With HSE06+D3(BJ), we obtain for AsSbSeTe$_{2}$ (#160) a calculated energy band gap of 0.30 eV. With QSGW, we obtain for BaSnCl$_{4}$ (#123) a calculated energy band gap of 4.93 eV.